First-principles data

| formula | space group | case | method | remark | result |
|---|---|---|---|---|---|
| CdSe | P63mc, no. 186 | iodine on a selenium site at an I2-type (0001) stacking fault, q = +1 | r2SCAN (VASP) | not checked against measurements; uncertain by about 0.01 eV from the potential step across the fault | segregation energy (on the site nearest the fault plane, negative if bound, from the side of the polar fault on which the guest's energy is lower) 0.016 eV; segregation energy (on the lowest site near the fault, negative if bound, from the side of the polar fault on which the guest's energy is lower) 0.003 eV |
| Nb | Im-3m, no. 229 | Ru substituting for Nb at the unstable stacking fault for 1/2[1-11] slip on (110) | RPBE on r2SCAN geometries | not checked against measurements | segregation energy (on the site nearest the fault plane, negative if bound) 0.263 eV; segregation energy (on the lowest site near the fault, negative if bound) 0.017 eV |
| AlNi | Pm-3m, no. 221 | substitutional V on the Al sublattice at an anti-phase boundary on (112), fault vector 1/2[11-1] | DFT-r2SCAN | not checked against measurements; the guest's magnetic state differs between sites | segregation energy (on the site nearest the fault plane, negative if bound) -0.361 eV |
| ZrN | Fm-3m | Al on Zr's site at the coherent twin boundary through the cations on (111) | DFT-r2SCAN | not checked against measurements | segregation energy (on the site nearest the fault plane, negative if bound) 1.572 eV; segregation energy (on the lowest site near the fault, negative if bound) -0.135 eV; change in the fault energy per 1% of sites (estimated for a dilute random solution) 18.5 mJ/m² |
| Zr | P63/mmc | Mo on Zr's site at the I2 stacking fault on (0001) | RPBE on r2SCAN geometries | not checked against measurements; a lower structure may be missing | segregation energy (on the site nearest the fault plane, negative if bound) -0.066 eV; segregation energy (on the lowest site near the fault, negative if bound) -0.140 eV |
| AlN | F-43m, no. 216 | Ga_Al at the ISF on the (111) plane, q = 0 | r2SCAN (VASP) | not checked against measurements | segregation energy (on the site nearest the fault plane, negative if bound) 0.068 eV; segregation energy (on the lowest site near the fault, negative if bound) 0.001 eV; change in the fault energy per 1% of sites (of the Al sites, estimated for a dilute random solution) 2.0 mJ/m² |
| Pt | Fm-3m | interstitial F at the coherent twin boundary on (111) | PBEsol on r2SCAN geometries | not checked against measurements | segregation energy (on the lowest site in the fault, negative if bound) -0.515 eV |
| SiC | P63mc, no. 186 | interstitial lithium at a (0001) stacking fault, (4,1) in Zhdanov notation,, 4H stacking, Zhdanov indices ordered towards the Si face, total charge +1 e | HSE06 on r2SCAN geometries (VASP) | not checked against measurements; uncertain by about 0.005 eV from the potential step across the fault | segregation energy (on the lowest site near the fault's middle, negative if bound, from the side of the polar fault on which the guest's energy is lower) 0.009 eV |
| Ag | Fm-3m | Cd on Ag's site at the coherent twin boundary on (111) | PBEsol on rescaled r2SCAN geometries (VASP) | not checked against measurements | segregation energy (on the site nearest the fault plane, negative if bound) -0.016 eV |
| GaP | F-43m, no. 216 | He interstitial at the (111) coherent twin boundary, rotational twin, charge state 0 | r2SCAN (VASP) | not checked against measurements | segregation energy (on the lowest site in the fault, negative if bound) -0.226 eV |